DFT results

At the PBEsol level, the rhombohedral PtTe (101̄1) surface (#166) (6.8 Å thick) shows a surface energy σ of 0.7 J/m^2. At the PBE level, the L21 Co₂GeZn (110) surface (6.0 Å thick) (remark: doubtful: it includes the strain energy of another functional's geometry) shows a surface energy σ of 1.3 J/m^2. According to PBE, the orthorhombic Fe₅Ni₄Pt (110) surface (#47) (8.4 Å thick) has a surface energy σ of 2.0 J/m^2. According to LDA, the (001) surface of Ta2V (Fmmm) (19.9 Å film) (remark: doubtful: it includes the strain energy of another functional's geometry) has a surface energy σ of 2.7 J/m^2. According to PBE, the hexagonal In₃Sr (0001) surface (#194) (5.0 Å thick) (remark: doubtful: it includes the strain energy of another functional's geometry) has a surface energy σ of 0.5 J/m^2. At the r²SCAN level, the chalcopyrite As₂BeSn (110) surface (#122) (15.8 Å thick) shows a surface energy σ of 0.8 J/m^2. At the PBE level, the orthorhombic NbSi₆Ta₂ (001) surface (#21) (6.6 Å thick) shows a surface energy σ of 2.4 J/m^2. At the MACE-MPA-0 (machine-learned potential) level, the trigonal C₄PdPtRb₄ (112̄0) surface (#164) (5.3 Å thick) shows a surface energy σ of 0.2 J/m^2. According to PET-OMat-S (machine-learned potential), the orthorhombic O₂SZn₃ (110) surface (#36) (10.4 Å thick) has a surface energy σ of 0.5 J/m^2. According to PBE, the (110) surface of CsCl-type LaHg (Pm-3m) (13.8 Å film) has a surface energy σ of 0.7 J/m^2. According to PBEsol, the tetragonal CNTi₂ (110) surface (#123) (6.4 Å thick) (remark: doubtful: it includes the strain energy of another functional's geometry) has a surface energy σ of 1.7 J/m^2. At the LDA level, the rocksalt SSr (001) surface (#225) (11.8 Å thick) shows a surface energy σ of 0.5 J/m^2.